How well do first-principles methods describe Cr5O12 (Pbcn)?

Formation energy: calculated: r²SCAN+U -1.825 eV/atom; hybrid DFT (HSE06) -1.631 eV/atom | lab: -2888.9 kJ/mol, or -1.7613 eV/atom (formation enthalpy, 298 K); -2935.1 kJ/mol, or -1.7894 eV/atom (formation enthalpy, 298 K)